{"compound": "gas-phase ligand-exchange reaction HfCl4 + Si2H6 → HfHCl3 + SiH3SiH2Cl", "method": "transition-state theory with Eckart tunneling on PBE0-D3(BJ)//ωB97X-D3(BJ)", "remark": "not checked against measurements", "log10 rate constant (cm3 molecule-1 s-1, 100 °C, high-P limit)": -29.2, "log10 rate constant (cm3 molecule-1 s-1, 200 °C, high-P limit)": -26.1, "log10 rate constant (cm3 molecule-1 s-1, 300 °C, high-P limit)": -24.0, "log10 rate constant (cm3 molecule-1 s-1, 400 °C, high-P limit)": -22.5}
{"compound": "pseudomorphic Al0.25Ga0.75As/GaAs(001)", "system": "Ga atom (bonded to 4 As at 2.46 Å; 0.7 Å into the Al0.25Ga0.75As from the interface) in a stack", "method": "PBEsol ΔSCF on HSE06 geometries", "remark": "atoms' shifts narrowly missed their lab check; one small model of the interface; the alloy is an ordered stand-in; includes this model's interface dipole", "ΔBE(Ga 2p) vs. the GaAs interior mean [eV]": 0.03, "initial-state contribution to the Ga 2p core-level shift relative to the mean line inside the GaAs [eV]": 0.02, "electronic relaxation contribution to the Ga 2p BE shift from the average over interior gallium atoms of the GaAs [eV]": 0.01}
{"compound": "the gas-phase dissociative ionization e⁻ + WF3Cl → WF3 + Cl⁺ + 2 e⁻", "method": "r²SCAN-D4//ωB97X-D3(BJ)", "remark": "not checked against measurements; a ground state's spin is unsure", "thermochemical reaction threshold ΔE(0 K) [eV]": 17.04}
{"compound": "Ne + Zr system (two neutral atoms in free space)", "system": "lowest state found, referenced to the free atoms", "method": "scalar-relativistic ωB97M-V", "remark": "not checked against measurements", "interatomic potential energy U(r) at r = 1.8 Å [eV]": 2.473, "interatomic potential energy U(r) at r = 2 Å [eV]": 1.139, "interatomic potential energy U(r) at r = 2.2 Å [eV]": 0.609, "interatomic potential energy U(r) at r = 2.4 Å [eV]": 0.362, "interatomic potential energy U(r) at r = 2.6 Å [eV]": 0.244, "interatomic potential energy U(r) at r = 2.8 Å [eV]": 0.174}
{"compound": "solid Al(iPr-guan)3", "system": "molecular crystal, space group P-1, 2 formula units per primitive cell, hypothetical packing copied from the In analogue", "method": "PBE0-D4//rev-vdW-DF2", "remark": "the same calculation in rev-vdW-DF2 missed its lab check on differences between like compounds; melting and decomposition are ignored; this method overstates metal-organics' vapor pressures, on average over tenfold", "common logarithm of the equilibrium vapor pressure in Pa at 25 °C": -3.2, "common logarithm of the equilibrium vapor pressure in Pa at 200 °C": 4.3, "common logarithm of the equilibrium vapor pressure in Pa at 250 °C": 5.5, "common logarithm of the equilibrium vapor pressure in Pa at 300 °C": 6.5, "sublimation temperature T_sub at a vapour pressure of 1 mmHg [K]": 404}
{"compound": "α-quartz SiO2(0001) with a geminal silanol density of 9.7 nm⁻²", "system": "F atom (bonded to Si of the surface) of reacted F2 (split into FHO (with OH from the slab, with no bond to the surface) and F (on Si)), surface coverage 0.70 nm⁻²", "method": "r²SCAN on r²SCAN+rVV10 geometries", "remark": "other products may be lower", "net Bader charge of the fluorine atom in the ground state [e]": -0.84, "F Bader charge (core-hole state, incl. hole charge) [e]": -0.02, "Bader electrons gained by the adsorbate upon core-hole creation (overestimates the charge transfer)": 0.17}
{"compound": "alpha-Al2O3", "space_group": "R-3c", "system": "F on O's site next to interstitial H, charge -1, spin 1/2, about C1 symmetry", "method": "r²SCAN on HSE06 geometries", "remark": "this charge is never the stable one", "sum of Al atomic spin populations [electrons]": 0.52, "sum of F atomic spin populations [electrons]": 0.07, "sum of H atomic spin populations [electrons]": 0.14, "sum of O atomic spin populations [electrons]": 0.27}
{"compound": "InGaZnO4 with an amorphous structure", "system": "O atom (neighbours Ga at 1.85 Å (which has 4 O), Ga at 1.89 Å (4 O), Zn at 1.93 Å (4 O); 3.27 Å from the defect) at an O vacancy (charge +2; the missing O was bonded to 2 In and 1 Zn; nearest metals In at 2.2 Å, Ga at 2.4 Å, Zn at 2.7 Å, Ga at 3.0 Å and In at 3.0 Å)", "method": "LAK with a full core hole on r²SCAN geometries", "remark": "such values missed their lab check; a learned potential made the glass", "O K-edge XAS onset shift vs. the same atom in the defect-free structure [eV]": -0.08, "O K-edge absorption centroid shift relative to the same atom without the defect [eV]": 0.13}
{"compound": "amorphous In-Zn oxide (In:Zn = 1:3)", "system": "In atom (bonded to 6 O; to 5 O without the defect; 3.85 Å from the defect) at an O vacancy holding one H (charge +1; as H on metal; the missing O was bonded to 1 In and 3 Zn; nearest metals Zn at 1.9 Å, Zn at 2.0 Å, In at 2.3 Å, Zn at 2.4 Å and Zn at 3.1 Å)", "method": "r2SCAN", "remark": "not checked against measurements; a learned potential made the glass; without the cell's charged background, about 0.2 eV higher per unit of positive charge; with the core hole its sign may differ", "In 1s binding energy shift in the initial-state approximation, relative to the In mean in the pristine film [eV]": 0.19, "defect-induced initial-state shift in the In 1s binding energy of the same atom [eV]": -0.03}
{"compound": "a shorted capacitor of tetragonal (P4mm) PbTiO3 (001) between SrO-ended SrRuO3(001) electrodes", "system": "17 cation planes thick, ending in TiO2, cubic perovskite SrRuO3 strained to fit the film, abrupt single-domain model, with Hf in place of all the outermost cations at its top interface", "method": "PBEsol on r²SCAN+rVV10 geometries", "remark": "not checked against measurements; sensitive to spin; a band edge is near the Fermi level in r2SCAN+rVV10, so carriers may spill into the film; carriers spilled into the film in r2SCAN+rVV10, so barriers and fields reflect a pinned band edge, not the interface; such voltages were far off in lab checks, mostly with the wrong sign", "(φn^top − φn^bottom)/e at zero displacement field [V]": -0.19}
{"compound": "diamond-cubic Ge", "space_group": "Fd-3m", "system": "interstitial Ta", "method": "DD-RSH-CAM", "remark": "an unsure finite-size correction; a lower state may be missing; spin-orbit coupling matters here, and is left out; less sure for a partly filled d or f shell; a charge may not be stable; this method missed its lab check", "double donor level (+1/+2) above Ev [eV]": 0.12, "double donor level (+1/+2) below Ec [eV]": 0.59}
{"compound": "MoSi2", "space_group": "I4/mmm, No. 139", "system": "Si randomly substituted for Mo, 12.2 defects per 100 lattice sites, i.e. 37% of the Mo sublattice", "method": "PBEsol", "remark": "the lattice partly rebuilt itself on relaxing", "closest Mo···Mo contact [angstrom]": 3.07, "minimum interatomic distance r_min for Mo-Si pairs [angstrom]": 2.46, "closest Si···Si contact [angstrom]": 2.30}
{"compound": "C54 TiSi2", "space_group": "Fddd, No. 70", "system": "vacancy-mediated boron diffusion on the silicon sublattice, path: the lowest for long-range travel along one line", "method": "r2SCAN", "remark": "not checked against measurements", "migration barrier Em [eV]": 0.93}
{"compound": "Pb2ZrTiO6", "space_group": "R3m, No. 160", "system": "nickel in an interstitial position, μi = μi(pure element) for every species", "method": "HSE06", "remark": "a lower state may be missing; a hybrid suits this metal reservoir poorly; not checked against measurements", "defect formation energy at the valence band maximum (q = 0) [eV]": 2.52}
{"compound": "c-Si", "system": "substitutional tin, charge-neutral", "method": "HSE06", "Sn–Si distance to the 4 nearest Si neighbors [angstrom]": 2.52, "spring constant along the Sn–Si axis for each of the 4 nearest Si atoms [eV/Å²]": 8.4}
{"compound": "lone Pt atom on a substrate-free pristine 1T-ZrS2 single layer", "method": "r²SCAN+rVV10", "remark": "not checked against measurements; may not be converged", "permeation barrier across the sheet, referenced to the landing site [eV]": 2.30}
{"compound": "Zn and V co-doped wurtzite AlN (25% and 12.5% of cation sites, respectively)", "system": "σ = 0, Al30Zn12V6N48 SQS (one configuration), lowest path found for P reversal of 48 f.u., no constraint on the path", "method": "r²SCAN+rVV10", "remark": "not checked against measurements", "energy barrier to polarisation reversal, ΔEb [meV per formula unit]": 68.9}
{"compound": "IrSi", "space_group": "Pnma, No. 62", "system": "O at a vacancy trap on the Si sublattice, O with 2 Si and 1 Ir neighbors", "method": "r2SCAN", "remark": "rough, from a coarse k-mesh", "V_rel [Å^3]": 0.8}
{"compound": "amorphous In-Ga-Zn oxide (In:Ga:Zn = 1:3:6)", "system": "Zn atom (neighbours O at 1.90, 1.96 and 1.99 Å; nearest metal Zn at 2.64 Å; 1.96 Å from the defect) at an O vacancy (charge +1; the missing O was bonded to 4 Zn; nearest metals Zn at 1.9 Å, Zn at 2.0 Å, Zn at 2.8 Å, Zn at 2.9 Å and Zn at 3.2 Å)", "method": "r2SCAN", "remark": "not checked against measurements; a learned potential made the glass; the isotropic part lacks core polarization; this form is never the stable one in HSE06", "A_iso(⁶⁷Zn) [MHz]": 239, "smallest-magnitude principal value of the ⁶⁷Zn hyperfine tensor [MHz]": 228, "principal ⁶⁷Zn hyperfine coupling constant of intermediate magnitude [MHz]": 232, "⁶⁷Zn HFC tensor principal value of greatest magnitude [MHz]": 256}
{"compound": "pristine bixbyite In2O3(111) surface", "system": "reaction In(SCH3)3* + 3 H* (on O) → In vacancy holding 3 H + In(SCH3)3(g) at a top In atom (originally bonded to 5 O), 1.78 nm² supercell", "method": "rev-vdW-DF2//r²SCAN+rVV10", "remark": "not checked against measurements; a state may be metastable", "etch product desorption energy [eV]": 2.84}
{"compound": "Lu-doped rutile TiO2 with 2 Lu replacing Ti and 1 O vacancy per 16 formula units", "system": "most stable ordering identified (P1), optimized at zero stress, undistorted rutile axes labeled so that a ≤ b", "method": "r²SCAN+rVV10", "remark": "not checked against measurements; the rutile cell can't hold a distortion that may lower it; undoped rutile TiO2 comes out much too soft; includes local shifts around the defects", "average polar displacement of Ti along a [angstrom]": 0.044, "b component of the average Ti polar displacement [angstrom]": 0.043, "mean Ti polar displacement ⟨uc⟩ [angstrom]": 0.016}
{"compound": "oxidative addition reaction W(CO)5 + Si2H6 → W(SiH3)2(CO)5 in the gas phase", "method": "ωB97X-D3(BJ)", "remark": "the bond is only partly broken in the product", "internuclear distance R(Si–Si) of the broken bond in the product structure [angstrom]": 2.77, "Si–Si Mayer bond order in the product (cleaved bond)": 0.34, "r_W–Si (new bond, product geometry) [angstrom]": 2.62, "Mayer bond order of the new W-Si bond in the product": 0.61, "Hirshfeld charge on W in the product [e]": -0.02}
{"compound": "Co(tmeda) adsorbed on Co/Si-terminated CoSi(100)", "system": "tmeda: tetramethylethylenediamine", "method": "optB88-vdW//rev-vdW-DF2", "remark": "the same calculation in rev-vdW-DF2 missed its lab check", "E_form using solid Co and CH4, NH3 and H2 gases as references [eV]": 4.37}
{"compound": "RuH2(PF3)3_ads → RuH2(PF3)2_ads + PF3_ads step on the Ru/Si-terminated surface of CsCl-type RuSi(110)", "method": "optB88-vdW//rev-vdW-DF2", "remark": "the same calculation in rev-vdW-DF2 missed its lab check", "barrier height from the adsorbed reactant to the transition state [eV]": 0.72}
{"compound": "wurtzite Al0.75Sc0.25N with 6.25% Ca on the cation sublattice compensated by V_N on 2.08% of N sites", "system": "fully relaxed Al33Sc12Ca3N47 supercell, one special quasi-random structure", "method": "r²SCAN+rVV10", "mean Bader net atomic charge on aluminum [e]": 2.49, "mean Bader net atomic charge on scandium [e]": 1.89, "mean Bader net atomic charge on calcium [e]": 1.43, "mean Bader net atomic charge on nitrogen [e]": -2.32}
{"compound": "beta-Si3N4", "system": "chromium atom occupying a silicon lattice site, defect conc. 1E20/cm³, zero charge, 2 unpaired e⁻, directional avg.", "method": "PBEsol (partly with r²SCAN force constants) + T-matrix and Boltzmann transport", "remark": "the same calculation in r2SCAN missed its lab check; leaves out scattering by the defect's spin or reorientation; this method makes the pure crystal's conductivity far too high", "lattice thermal conductivity κL at 200 K [W m⁻¹ K⁻¹]": 125, "lattice thermal conductivity κL at 400 K [W m⁻¹ K⁻¹]": 66.7, "lattice thermal conductivity κL at 600 K [W m⁻¹ K⁻¹]": 46.4}
{"compound": "interstitial H near the SiO2/GaN interfaces on both polar faces", "system": "5.0 Å inside GaN from interface 1, where its (0001) Ga face meets SiO2, bonds to 1 N in charge state +1 and to 3 Ga in charge state -1", "method": "HSE06", "remark": "one site in one model; shallow levels aren't counted", "stable charge state q at EF = EV (GaN) [e]": 1, "most stable defect charge when the Fermi energy is at the bottom of the GaN conduction band [e]": -1}
{"compound": "otherwise clean GaAs(111)A-2×2", "system": "reaction C2H5* → H* + C2H4(g) (β-hydride elimination; the group's β H atom goes to a surface Ga atom that is two bonds from its site) at two bonded surface atoms (Ga-C2H5 and bare As), 1.66 nm² supercell", "method": "RPBE//r²SCAN+rVV10", "remark": "not checked against measurements", "barrier height [eV]": 1.74, "Eb,rev referenced to the adsorbed products [eV]": 0.61}
{"compound": "HfO2", "space_group": "Pca21", "system": "vacancy of Hf, net spin 0 μB at charge -2 and 1 μB at charge -3, in a metastable form at charge -3", "method": "r2SCAN", "remark": "one charge is never the lowest (negative U); one vibration describes it poorly; such values missed their lab check", "effective phonon energy at charge -2, -2/-3 configuration coordinate [meV]": 74, "effective phonon energy at charge -3, -2/-3 configuration coordinate [meV]": 46}
{"compound": "gaseous IrCl(CO)3", "method": "PBE0-D3(BJ)", "static dipole moment [D]": 2.28, "energy of the highest occupied molecular orbital (HOMO) [eV]": -7.77, "calculated energy gap between the HOMO and LUMO [eV]": 4.61, "zero-point energy [kJ mol⁻¹]": 70.8, "absolute entropy at 298 K and standard pressure [J/(mol K)]": 401}
{"compound": "a-InGaZnO (In:Ga:Zn = 1:1:4)", "system": "Ga atom (bonded to 4 O; 3.80 Å from the defect) at interstitial H (charge -1; as a hydroxyl; nearest metals Zn at 2.5 Å, Zn at 2.6 Å, In at 2.7 Å, In at 2.8 Å and Zn at 2.9 Å)", "method": "r2SCAN", "remark": "such values missed their lab check; a learned potential made the glass; it may ionize in a larger cell; metals trap two of the electrons, and in HSE06 such forms are almost never as stable as charge +1", "⁷¹Ga QCC (C_Q) [MHz]": 14.7, "ηQ": 0.88}
{"compound": "TiB2", "space_group": "P6/mmm, No. 191", "system": "tungsten diffusing by the vacancy mechanism, occupying the Ti lattice site, associated with a missing Ti atom", "method": "RPBE on r²SCAN geometries", "remark": "not checked against measurements; activation energies built on it missed their lab check", "migration energy in the (001) plane [eV]": 7.44, "upper bound on the 3D migration barrier [eV]": 9.64, "peak energy of the highest impurity–vacancy exchange step, measured from the most strongly bound impurity–vacancy pair [eV]": 7.44}